Zr3Co3Ge2Si in P-62m was studied in PET-OMat-S (machine-learned potential), where its lowest optical phonon at the zone centre (negative if imaginary) equals 62.56 cm⁻¹.